{"formula": "reconstructed clean m-HfO2(001) surface", "case": "recoil ejection of O from the surface, outward normal impulse on the oxygen atom, bound to the surface via 4 hafnium neighbors and recessed 2.13 Å from the highest atom, recoil energy 13.89 eV, one trajectory in a 1.06 nm² cell at 0 K", "xc": "r²SCAN molecular dynamics", "force on O at 4.23 fs (positive back toward the surface) [eV/Å]": 4.17, "force on O at 8.79 fs (positive back toward the surface) [eV/Å]": 4.11, "force on O at 12.97 fs (positive back toward the surface) [eV/Å]": 3.88, "force on O at 18.6 fs (positive back toward the surface) [eV/Å]": 4.90, "force on O at 25.14 fs (positive back toward the surface) [eV/Å]": 2.65, "force on O at 31.26 fs (positive back toward the surface) [eV/Å]": 2.80}